Simulation summary

| formula | symmetry | theory | remark | aggregate compressional wave velocity V_P [km/s] | polycrystalline transverse sound velocity [km/s] | Debye temperature from elastic constants [K] |
|---|---|---|---|---|---|---|
| NbCoPb | F-43m | SevenNet-0 (machine-learned potential) | - | 4.106 | 1.563 | 199.8 |
| MnPdS2 | R-3m | PBEsol | doubtful: it relaxed to a cell whose proportions differ from the given one's by over 8% | 5.143 | 2.670 | 359.1 |
| GaSiGe2C3N | No. 6 | PET-OMAD-S (machine-learned potential) | - | 8.361 | 5.132 | 750.1 |
| NaPbIrH6 | F-43m | MACE-MPA-0 (machine-learned potential) | - | 3.200 | 1.425 | 210.5 |
| Pd6BBi2 | Fm-3m | PET-OMAD-S (machine-learned potential) | - | 3.659 | 1.290 | 172.5 |
| IrCoCu2S4 | No. 6 | PBEsol | - | 5.043 | 2.217 | 291.2 |
| CdMg3Ba4 | No. 229 | HSE06 | - | 3.016 | 1.869 | 177.2 |
| HgLiRb2F6 | No. 225 | SevenNet-0 (machine-learned potential) | - | 3.132 | 1.543 | 203.5 |
| AgNi4S8 | No. 216 | PET-OMat-S (machine-learned potential) | - | 4.847 | 2.357 | 302.8 |
| PtPdNb2Ge2 | No. 26 | PBEsol | - | 5.175 | 2.488 | 333.0 |
| Rb3TeF | No. 221 | HSE06 | - | 3.004 | 1.759 | 178.7 |
| Sn2GeSi3N8 | No. 9 | PBEsol | - | 7.686 | 4.152 | 591.2 |